Calculated properties

1. substrate-free ZrO₂ film 3 cation layers thick, cut parallel to the (111) plane of the non-polar Pbcn crystal, indices in the a, b, c = 5.0, 5.6, 5.2 Å setting, adsorbate-free: r2SCAN+rVV10 (remark: not checked against measurements; the Pbcn crystal isn't quite a minimum; it may have no barrier to the lower form; only metastable) d_1,2 (cation layers numbered from the higher-E_vac surface) 3.045 Å, d_2,3 (cation layers numbered from the higher-E_vac surface) 3.224 Å
2. substrate-free HfO₂ film 8 cation layers thick, cut parallel to the (011) plane of the non-polar Pbcn crystal, hkl in the 4.9 × 5.7 × 5.2 Å cell setting, 2 H₂O/38 Å² adsorbed on each face: r2SCAN+rVV10 (remark: not checked against measurements; sensitive to the arrangement of H) d_1,2 (cation layers numbered from the higher-E_vac surface) 1.864 Å, d_2,3 (cation layers numbered from the higher-E_vac surface) 1.933 Å, d_3,4 (cation layers numbered from the higher-E_vac surface) 1.937 Å, d_4,5 (cation layers numbered from the higher-E_vac surface) 1.912 Å, d_5,6 (cation layers numbered from the higher-E_vac surface) 1.937 Å, d_6,7 (cation layers numbered from the higher-E_vac surface) 1.933 Å
3. free-standing (101) slab of polar orthorhombic (Pca21) Hf₀.₅Zr₀.₅O₂ with 8 cation layers, each surface takes up 1 O as peroxide per 37 Å² cell, polar direction c, Hf and Zr ordered in alternate layers: r2SCAN+rVV10 (remark: not checked against measurements; it may have no barrier to the lower form; only metastable) interlayer spacing between cation layers 1 and 2 (numbered from the positively polarized surface) 1.363 Å, interlayer spacing between cation layers 2 and 3 (numbered from the positively polarized surface) 2.064 Å, interlayer spacing between cation layers 3 and 4 (numbered from the positively polarized surface) 1.710 Å, interlayer spacing between cation layers 4 and 5 (numbered from the positively polarized surface) 1.837 Å, interlayer spacing between cation layers 5 and 6 (numbered from the positively polarized surface) 1.836 Å, interlayer spacing between cation layers 6 and 7 (numbered from the positively polarized surface) 1.894 Å